Simulation summary

We ran PBEsol on the point defect H_N in ruthenium dinitride (space group #58) (1-in-16 replacement) and found that its density of states within about 0.4 eV of the Fermi energy is 0.423 states/eV per atom.
When W substituting for Ti in D019 Ti3In (space group P63/mmc) (1 in 18) is calculated with r2SCAN, the density of states within about 0.4 eV of the Fermi energy is 1.098 states/eV per atom.
We ran PBEsol on Hf2Zr4GaSb2 (space group Amm2) and found that its density of states within about 0.4 eV of the Fermi energy is 0.440 states/eV per atom, its GH is 65.52 GPa, its aggregate Young's modulus Y (VRH) is 167.4 GPa, its maximum zone-centre phonon frequency ω_max of the modelled cell is 269.8 cm-1, its mixing enthalpy with respect to P-62m Hf6GaSb2 and P-62m Zr6GaSb2 is -27.43 meV atom⁻¹ and its νH is 0.277.
We ran LDA on the point defect Hf_Ti (site 1 of 3) in Ti5Ga2N3 (space group #166) (6.67% Hf doping) and found that its density of states within about 0.4 eV of the Fermi energy is 0.472 states/eV per atom.
When a neutral Ir interstitial in Ir3RhSi4 (space group Pm) (32-atom cell) is calculated with r2SCAN (remark: doubtful: a label or description may not fit the structure that was computed), the density of states within about 0.4 eV of the Fermi energy is 0.316 states/eV per atom.
We ran r2SCAN on a neutral O interstitial in HfZr3NbN5 (space group R3m) (30-atom cell) and found that its density of states within about 0.4 eV of the Fermi energy is 0.294 states/eV per atom.
We ran vdW-DF-cx on the point defect V_Zr^0 in Hf3Zr3TaN8 (space group #166) (30 atoms/cell) and found that its density of states within about 0.4 eV of the Fermi energy is 0.203 states/eV per atom.
When Ti substituting for Sc (12-fold site) in Sc3Rh (space group Pnma) (1 in 24) is calculated with PBEsol, the density of states within about 0.4 eV of the Fermi energy is 1.027 states/eV per atom.